crystal  space group  case  method  remark  result
Co₂ZnGe₂  P-3m1, #164  -  PBEsol  -  density of states within about 0.2 eV of the Fermi level 0.660 states/eV per atom; shear modulus (Hill average) 67.24 GPa; Young's modulus (Hill average) 176.6 GPa; elastic constant C11 234.2 GPa; elastic constant C12 98.91 GPa; elastic constant C13 106.7 GPa
MoNiAl₂  P4/mmm, #123  -  r²SCAN  -  density of states within about 0.2 eV of the Fermi level 0.405 states/eV per atom; mean Fermi velocity 3.151 10⁵ m/s
SrMgAu₂Sn₂  P-3m1, #164  on the lattice of SrMgAu2Ga2  HSEsol+SOC  -  density of states within about 0.2 eV of the Fermi level 0.288 states/eV per atom
GeSi7  R3  -  vdW-DF-cx  -  density of states within about 0.2 eV of the Fermi level 0.101 states/eV per atom
CsCd₄Bi₃  P4/mmm, #123  -  HSE06  -  density of states within about 0.2 eV of the Fermi level 0.093 states/eV per atom; shear modulus (Hill average) 9.69 GPa; Young's modulus (Hill average) 25.09 GPa; elastic constant C11 48.06 GPa; elastic constant C12 10.25 GPa; elastic constant C13 12.73 GPa
Zr₄Si₂CN  P-3m1, #164  -0.75% biaxial strain in the (0001) plane  HSE06  -  density of states within about 0.2 eV of the Fermi level 0.287 states/eV per atom; energy relative to the unstrained cell 1.511 meV/atom; mean in-plane stress, positive in tension -2.070 GPa
BaAlZn₂  Fm-3m, #225  -  HSE06  doubtful  density of states within about 0.2 eV of the Fermi level 0.292 states/eV per atom
TaW₂S₄  C2/m, #12  on the lattice of VW2S4  r²SCAN  -  density of states within about 0.2 eV of the Fermi level 0.474 states/eV per atom
MgSrCu2  P63/mmc  -  PBEsol  -  density of states within about 0.2 eV of the Fermi level 0.463 states/eV per atom; shear modulus (Hill average) 17.81 GPa; Young's modulus (Hill average) 46.92 GPa; elastic constant C11 83.13 GPa; elastic constant C12 53.12 GPa; elastic constant C13 17.78 GPa
Hf₂AgGa  Fm-3m, #225  -  PBEsol+SOC  -  density of states within about 0.2 eV of the Fermi level 0.448 states/eV per atom; mean Fermi velocity 2.237 10⁵ m/s
AlB2  P6/mmm  -  LDA  -  density of states within about 0.2 eV of the Fermi level 0.121 states/eV per atom
ZrNb₂Mo₃  P4/mmm, #123  on the lattice of TiNb2Mo3  HISS  -  density of states within about 0.2 eV of the Fermi level 0.827 states/eV per atom
LaPdZnGe₂  I-4m2, #119  +2% biaxial strain in the (110) plane, other dimensions held  MS2  -  density of states within about 0.2 eV of the Fermi level 0.257 states/eV per atom
PtTe5  Cmmm  at 1.5 GPa  optB88-vdW  -  density of states within about 0.2 eV of the Fermi level 0.353 states/eV per atom
Zr₂Al  I4/mcm, #140  on the lattice of Zr2Si  r²SCAN  -  density of states within about 0.2 eV of the Fermi level 0.926 states/eV per atom; Drude plasma energy (mean over directions) 3.931 eV; Drude plasma energy (in the basal plane) 3.572 eV; Drude plasma energy (along c) 4.564 eV; resistivity times mean free path, ρλ (mean over directions) 12.53 10⁻¹⁶ Ω m²; resistivity times mean free path, ρλ (in the basal plane) 15.07 10⁻¹⁶ Ω m²
PtNO₂F₆  Cmmm, #65  at 1 GPa  r²SCAN  -  density of states within about 0.2 eV of the Fermi level 0.519 states/eV per atom; spin polarisation near the Fermi level -93.67 %; largest spin moment on one atom 0.421 μB
YRu₂Ga₂C  P4/mmm, #123  on the lattice of YFe2Ga2C  rSCAN  -  density of states within about 0.2 eV of the Fermi level 0.460 states/eV per atom
Ti2AgPtGa2  P-6m2  -  r2SCAN+SOC  -  density of states within about 0.2 eV of the Fermi level 0.737 states/eV per atom
Ba2Cd6BiSb  Amm2  -  rMS-RPBEl  -  density of states within about 0.2 eV of the Fermi level 0.224 states/eV per atom
PtPdCu6  P4/mmm  -  r²SCAN  -  density of states within about 0.2 eV of the Fermi level 0.383 states/eV per atom
V2GeC  P63/mmc  -  r²SCAN  -  density of states within about 0.2 eV of the Fermi level 0.610 states/eV per atom
Hf₂TiN₃  Immm, #71  -  r2SCAN+rVV10  -  density of states within about 0.2 eV of the Fermi level 0.370 states/eV per atom
NbS  P-6m2  -  LDA  -  density of states within about 0.2 eV of the Fermi level 0.579 states/eV per atom; mean Fermi velocity 5.925 10⁵ m/s; energy relative to the NiAs type structure 19.75 meV/atom
D1a WNi₄  -  -2% uniaxial strain along [100]  r²SCAN  -  density of states within about 0.2 eV of the Fermi level 0.885 states/eV per atom; energy relative to the unstrained cell 2.741 meV/atom; uniaxial stress, positive in tension -3.708 GPa
Ti₂Pb  Cmcm, #63  -  optB88-vdW  -  density of states within about 0.2 eV of the Fermi level 1.231 states/eV per atom
TiPd₂Sn  P4/mmm, #123  -  r²SCAN  -  density of states within about 0.2 eV of the Fermi level 0.322 states/eV per atom; mean Fermi velocity 5.599 10⁵ m/s; Drude plasma energy (mean over directions) 4.270 eV; Drude plasma energy (in the basal plane) 4.853 eV; Drude plasma energy (along c) 2.757 eV; resistivity times mean free path, ρλ (mean over directions) 17.38 10⁻¹⁶ Ω m²
TiVC₂  R3m, #160  -  LDA  -  density of states within about 0.2 eV of the Fermi level 0.595 states/eV per atom; mean Fermi velocity 2.412 10⁵ m/s
TiNi₃Zn₂  P4/mmm, #123  -  PBEsol+SOC  -  density of states within about 0.2 eV of the Fermi level 0.683 states/eV per atom
antiperovskite Er₃InC  -  -  r²SCAN  not the ground state  density of states within about 0.2 eV of the Fermi level 1.567 states/eV per atom; spin polarisation near the Fermi level -92.96 %; largest spin moment on one atom 2.886 μB
ordered Sr₀.₅Ba₀.₅Al  Amm2, #38  -  PBEsol  -  density of states within about 0.2 eV of the Fermi level 1.130 states/eV per atom; mean Fermi velocity 2.514 10⁵ m/s; shear modulus (Hill average) 10.53 GPa; Young's modulus (Hill average) 27.87 GPa; Drude plasma energy (mean over directions) 2.659 eV; resistivity times mean free path, ρλ (mean over directions) 20.99 10⁻¹⁶ Ω m²
GdYIr₃Ga  R3m, #160  at 8 GPa  PBEsol+U  -  density of states within about 0.2 eV of the Fermi level 0.536 states/eV per atom; spin polarisation near the Fermi level 2.55 %; largest spin moment on one atom 6.917 μB
WTiRuNi  Pmmm, #47  -  WC  -  density of states within about 0.2 eV of the Fermi level 0.935 states/eV per atom; mean Fermi velocity 4.139 10⁵ m/s